Calculated properties

With DFT-PBEsol, we obtain for TiPdAl in P63/mmc a D(E) averaged from about 0.2 eV below to about 0.2 eV above EF of 0.714 states/eV per atom.
With DFT-HSE06, we obtain for NbMoPd in P4/nmm a D(E) averaged from about 0.2 eV below to about 0.2 eV above EF of 0.486 states/eV per atom.
With r²SCAN+rVV10, we obtain for ZrIr2SSe5 in Cm (at 1.5 GPa) a D(E) averaged from about 0.2 eV below to about 0.2 eV above EF of 0.470 states/eV per atom.
Calculations on LaZnPb in P6_3mc with DFT (LDA) yield a D(E) averaged from about 0.2 eV below to about 0.2 eV above EF of 0.710 states/eV per atom.
With rVV10, we obtain for HfZrS2Te2 in Cm (-1% biaxial strain in the (100) plane) a D(E) averaged from about 0.2 eV below to about 0.2 eV above EF of 0.143 states/eV per atom, a strain-induced change in total energy of 1.832 meV atom⁻¹ and an avg. in-plane stress (+ = tension) of -1.044 GPa.
With DFT-PBEsol, we obtain for L21 MgSnNi2 a D(E) averaged from about 0.2 eV below to about 0.2 eV above EF of 0.498 states/eV per atom, a ⟨vF⟩ of 6.482 10⁵ m/s, a free-carrier plasma energy averaged over all directions of 6.488 eV and a direction-averaged resistivity scaling figure of merit (ρ0λ) of 8.122 10⁻¹⁶ Ω m².
With MS2, we obtain for TiSn2Te6 in P-31m (remark: doubtful) a D(E) averaged from about 0.2 eV below to about 0.2 eV above EF of 0.816 states/eV per atom.
Calculations on Cu4As in I4/m (+2.4% uniaxial strain along [110], other dimensions held) with DFT-PBEsol yield a D(E) averaged from about 0.2 eV below to about 0.2 eV above EF of 0.304 states/eV per atom, a strain-induced change in total energy of 4.019 meV atom⁻¹ and a uniaxial tensile stress (negative in compression) of 4.137 GPa.
With GW (G0W0@PBEsol), we obtain for L12 TaAl3 a D(E) averaged from about 0.2 eV below to about 0.2 eV above EF of 0.519 states/eV per atom and a ⟨vF⟩ of 5.983 10⁵ m/s.
With SOGGA, we obtain for NiAu8 in I4/mmm a D(E) averaged from about 0.2 eV below to about 0.2 eV above EF of 0.381 states/eV per atom.
With DFT-PBEsol, we obtain for Sc2SiTe in R-3m ((10-10) biaxial strain, ε = +2%) a D(E) averaged from about 0.2 eV below to about 0.2 eV above EF of 0.238 states/eV per atom, a ⟨vF⟩ of 5.254 10⁵ m/s, a strain-induced change in total energy of 6.680 meV atom⁻¹ and an avg. in-plane stress (+ = tension) of 2.323 GPa.
Calculations on HgAl2 in Fm-3m (keeping the AuAl2 lattice) with LAK yield a D(E) averaged from about 0.2 eV below to about 0.2 eV above EF of 0.191 states/eV per atom and a ⟨vF⟩ of 9.522 10⁵ m/s.
With DFT-PBEsol, we obtain for ScRu3C in Pm-3m a D(E) averaged from about 0.2 eV below to about 0.2 eV above EF of 0.724 states/eV per atom, a free-carrier plasma energy averaged over all directions of 4.178 eV and a direction-averaged resistivity scaling figure of merit (ρ0λ) of 12.77 10⁻¹⁶ Ω m².
With r²SCAN-L, we obtain for Zr2TiAu in P4/mmm ((100) biaxial strain, ε = -1.6%) a D(E) averaged from about 0.2 eV below to about 0.2 eV above EF of 0.903 states/eV per atom, a ⟨vF⟩ of 2.602 10⁵ m/s, a strain-induced change in total energy of 6.193 meV atom⁻¹ and an avg. in-plane stress (+ = tension) of -3.015 GPa.
With rev-vdW-DF2, we obtain for TiSnTaSe6 in P3m1 (+2% biaxial strain in the (10-10) plane, other dimensions held) a D(E) averaged from about 0.2 eV below to about 0.2 eV above EF of 0.379 states/eV per atom.
Calculations on Mo2Ag2Cu in I4mm (at a pressure of 4 GPa) with DFT-PBEsol yield a D(E) averaged from about 0.2 eV below to about 0.2 eV above EF of 0.670 states/eV per atom.
With DFT-HSE06, we obtain for Ge2Sn in I-4m2 a D(E) averaged from about 0.2 eV below to about 0.2 eV above EF of 0.008 states/eV per atom.
Calculations on MoAu in Pmmn with DFT (LDA) yield a D(E) averaged from about 0.2 eV below to about 0.2 eV above EF of 0.657 states/eV per atom and a ⟨vF⟩ of 4.322 10⁵ m/s.
With DFT-PBEsol, we obtain for MoCo2 in Cmcm (at a pressure of 15 GPa) a D(E) averaged from about 0.2 eV below to about 0.2 eV above EF of 1.042 states/eV per atom.
With r²SCAN+rVV10, we obtain for VMo5 in Cmmm a D(E) averaged from about 0.2 eV below to about 0.2 eV above EF of 0.497 states/eV per atom.
Calculations on ordered Be2Zr0.5Ti0.5 in Immm with AM05 yield a D(E) averaged from about 0.2 eV below to about 0.2 eV above EF of 0.559 states/eV per atom.
Calculations on TaSnSSe3 in P3m1 (+1.5% shear strain between [11-20] and [1-100]) with r²SCAN+D3(BJ)-ATM yield a D(E) averaged from about 0.2 eV below to about 0.2 eV above EF of 0.365 states/eV per atom, a strain-induced change in total energy of 0.824 meV atom⁻¹ and a τ_shear of 0.739 GPa.
Calculations on TaAl in P2_13 with DFT-PBEsol yield a D(E) averaged from about 0.2 eV below to about 0.2 eV above EF of 0.815 states/eV per atom.
With DFT-PBEsol, we obtain for Sc2ZnAg in Fm-3m a D(E) averaged from about 0.2 eV below to about 0.2 eV above EF of 0.898 states/eV per atom, a ⟨vF⟩ of 3.694 10⁵ m/s, a free-carrier plasma energy averaged over all directions of 4.756 eV and a direction-averaged resistivity scaling figure of merit (ρ0λ) of 10.08 10⁻¹⁶ Ω m².